| Compound | System | Method | Remark | NQCC of ¹¹⁵In [MHz] | net spin within the atom's Voronoi cell [electrons] |
|---|---|---|---|---|---|
| cubic In2O3 | nearest-neighbor Ga_In–N_O pair, charge +3, spin 1, on the In site with 6 O at a mean 2.19 Å, about C1 symmetry, nucleus: In with 6 O at 2.09 to 2.44 Å, 3.3 Å from the atom with the most spin | r²SCAN on HSE06 geometries | the ground state is unsure | 197 | 0.008 |